Simulation summary

At the HSE06 level, InGa₃Al₂As₂Sb₄ in P1 (remark: doubtful: it includes the strain energy of another functional's geometry) shows an energy relative to the composition-weighted average of Ga₂AlAsSb₂ and In₂AlAsSb₂ in their Cm forms of -0.565 meV/atom.